DFT results

- InGaO3 [R-3], (0001) surface, 19.1 Å film: DFT (PBE) avg. NN distance rNN 2.009 Å, distance between the top and bottom atomic planes of the slab 16.98 Å, shortest nearest-neighbor distance 1.941 Å
- B2 AuMg(110) surface, 16.1 Å film: DFT (PBEsol) avg. NN distance rNN 2.805 Å, distance between the top and bottom atomic planes of the slab 13.97 Å, shortest nearest-neighbor distance 2.764 Å
- thortveitite-type Cd2O7V2(110) surface, 5.5 Å film: DFT (PBE) avg. NN distance rNN 1.808 Å, distance between the top and bottom atomic planes of the slab 4.387 Å, shortest nearest-neighbor distance 1.702 Å
- anatase HfO2(110) surface, 4.2 Å film: DFT (PBE) avg. NN distance rNN 1.975 Å, distance between the top and bottom atomic planes of the slab 2.950 Å, shortest nearest-neighbor distance 1.936 Å
- Mo4W3(001) surface [C2/m], 15.7 Å film: DFT (PBE) avg. NN distance rNN 2.665 Å, distance between the top and bottom atomic planes of the slab 14.56 Å, shortest nearest-neighbor distance 2.569 Å
- CSn(11-20) surface [P3m1], 3.5 Å film: DFT (PBEsol) avg. NN distance rNN 1.845 Å, distance between the top and bottom atomic planes of the slab 2.573 Å, shortest nearest-neighbor distance 1.274 Å
- FePt(11-20) surface [R-3m], 5.4 Å film: DFT (PBEsol) avg. NN distance rNN 2.525 Å, distance between the top and bottom atomic planes of the slab 3.896 Å, shortest nearest-neighbor distance 2.485 Å
- TiVGe2 [Imm2], (100) surface, 9.5 Å film: DFT (PBEsol) avg. NN distance rNN 2.531 Å, distance between the top and bottom atomic planes of the slab 7.980 Å, shortest nearest-neighbor distance 2.472 Å
- AuLaO2(11-20) surface [R-3m], 3.9 Å film: DFT (PBE) avg. NN distance rNN 2.066 Å, distance between the top and bottom atomic planes of the slab 1.899 Å, shortest nearest-neighbor distance 2.001 Å
- AlB2Ga2P5(11-20) surface [R3m], 7.2 Å film: DFT (PBE) avg. NN distance rNN 2.136 Å, distance between the top and bottom atomic planes of the slab 6.503 Å, shortest nearest-neighbor distance 1.909 Å
- C2TaW(010) surface [C2/m], 6.2 Å film: DFT (PBEsol) avg. NN distance rNN 2.084 Å, distance between the top and bottom atomic planes of the slab 4.764 Å, shortest nearest-neighbor distance 2.024 Å
- Bi2Sb2Se3Te3 [Cm], sheet, 1 layer: PBE+D3(BJ) avg. NN distance rNN 2.913 Å, thickness t measured between outermost atomic centres 7.449 Å, lattice constant a 4.176 Å, b lattice parameter 7.232 Å
- AsGaInSb(11-20) surface [R3m], 8.6 Å film: DFT (PBEsol) avg. NN distance rNN 2.538 Å, distance between the top and bottom atomic planes of the slab 7.107 Å, shortest nearest-neighbor distance 2.423 Å
- AlCNbTi(11-20) surface [P-6m2], 6.2 Å film: DFT (PBE) avg. NN distance rNN 2.232 Å, distance between the top and bottom atomic planes of the slab 4.568 Å, shortest nearest-neighbor distance 2.018 Å
- GeLi2O3(110) surface [Cmc21], 9.5 Å film: DFT (PBEsol) avg. NN distance rNN 1.783 Å, distance between the top and bottom atomic planes of the slab 9.395 Å, shortest nearest-neighbor distance 1.688 Å
- AlMoTi2(110) surface [Fm-3m], 8.9 Å film: DFT (PBEsol) avg. NN distance rNN 2.644 Å, distance between the top and bottom atomic planes of the slab 6.657 Å, shortest nearest-neighbor distance 2.546 Å
- Al2NiRu(110) surface [P4/mmm], 6.3 Å film: DFT (PBEsol) avg. NN distance rNN 2.491 Å, distance between the top and bottom atomic planes of the slab 4.236 Å, shortest nearest-neighbor distance 2.416 Å
- Mg3O4Zn(11-20) surface [R-3m], 4.5 Å film: DFT (PBE) avg. NN distance rNN 2.053 Å, distance between the top and bottom atomic planes of the slab 2.966 Å, shortest nearest-neighbor distance 1.992 Å
- CHf(11-20) surface [P63mc], 9.4 Å film: DFT (PBEsol) avg. NN distance rNN 2.148 Å, distance between the top and bottom atomic planes of the slab 7.653 Å, shortest nearest-neighbor distance 2.126 Å
- Pt(110) surface, 4.2 Å film: DFT (PBEsol) avg. NN distance rNN 2.636 Å, distance between the top and bottom atomic planes of the slab 2.591 Å, shortest nearest-neighbor distance 2.591 Å
- CSi3 [P3m1], (11-20) surface, 8.4 Å film: DFT (PBEsol) avg. NN distance rNN 1.991 Å, distance between the top and bottom atomic planes of the slab 8.044 Å, shortest nearest-neighbor distance 1.820 Å
- C2HfSi(11-20) surface [R3m], 6.6 Å film: DFT (PBE) avg. NN distance rNN 1.929 Å, distance between the top and bottom atomic planes of the slab 5.289 Å, shortest nearest-neighbor distance 1.826 Å
- AsBiGaIn(11-20) surface [R3m], 13.2 Å film: DFT (r2SCAN) avg. NN distance rNN 2.567 Å, distance between the top and bottom atomic planes of the slab 11.82 Å, shortest nearest-neighbor distance 2.414 Å
- Sr2RuNbO6 [I4/m], (100) surface, 8.4 Å film: DFT (PBEsol) avg. NN distance rNN 2.042 Å, distance between the top and bottom atomic planes of the slab 7.781 Å, shortest nearest-neighbor distance 1.848 Å
- GeSeSn2Te2(11-20) surface [P3m1], 6.4 Å film: DFT (r2SCAN) avg. NN distance rNN 2.712 Å, distance between the top and bottom atomic planes of the slab 4.344 Å, shortest nearest-neighbor distance 2.528 Å
- Bi2Ga3P(100) surface [Imm2], 6.4 Å film: DFT (PBEsol) avg. NN distance rNN 2.484 Å, distance between the top and bottom atomic planes of the slab 4.915 Å, shortest nearest-neighbor distance 2.330 Å
- Mg6SiGe2 [Immm], (100) surface, 9.1 Å film: DFT (PBE) avg. NN distance rNN 2.721 Å, distance between the top and bottom atomic planes of the slab 6.905 Å, shortest nearest-neighbor distance 2.684 Å
- eta-AuSn4(001) surface [Ccce], 13.1 Å film: DFT (PBE) avg. NN distance rNN 2.837 Å, distance between the top and bottom atomic planes of the slab 12.14 Å, shortest nearest-neighbor distance 2.755 Å
- Ga3AlP2As2 [R3m], (11-20) surface, 3.9 Å film: DFT (PBEsol) avg. NN distance rNN 2.332 Å, distance between the top and bottom atomic planes of the slab 2.617 Å, shortest nearest-neighbor distance 2.284 Å
- anatase O2Ti(110) surface [I41/amd], 4.0 Å film: DFT (PBEsol) avg. NN distance rNN 1.820 Å, distance between the top and bottom atomic planes of the slab 2.792 Å, shortest nearest-neighbor distance 1.781 Å
- rutile MoO2(001) surface, 8.0 Å film: DFT (PBE) avg. NN distance rNN 1.917 Å, distance between the top and bottom atomic planes of the slab 6.007 Å, shortest nearest-neighbor distance 1.889 Å
- GeSiO4 [P-421m], (001) surface, 5.6 Å film: DFT (PBEsol) avg. NN distance rNN 1.693 Å, distance between the top and bottom atomic planes of the slab 5.707 Å, shortest nearest-neighbor distance 1.672 Å